Formula & System & Method & Remark & Result \\
\hline
Mo(110)-(2×1)-O (0.5 ML, threefold hollow sites) & reaction Hf(NEtMe)4 → Hf(NEtMe)3* + NEtMe* (Hf(NEtMe)4 = tetrakis(ethylmethylamido)hafnium), 1.12 nm² cell & r2SCAN+rVV10 & crowded by its periodic images & Bader charge of the reacting Mo atom at the transition state 0.67 e; Bader charge of the reacting O atom at the transition state -1.24 e; Bader charge of the reacting Hf atom at the transition state 2.51 e; Bader charge of the reacting N atom at the transition state -1.18 e \\
clean (110) surface of tungsten & reaction MoO2Br2 → MoO2Br* + Br*, 1.13 nm² cell & r2SCAN+rVV10 & the saddle may be that of another motion & Bader charge of the reacting Mo atom at the transition state 1.23 e; Bader charge of the reacting Br atom at the transition state -0.54 e \\
TiN(100) (clean surface) & reaction MoO2(acac)2 → MoO2(acac)* + acac* (MoO2(acac)2 = bis(acetylacetonato)dioxomolybdenum), 1.78 nm² cell & r2SCAN+rVV10 & the saddle may be that of another motion & Bader charge of the reacting Mo atom at the transition state 1.91 e \\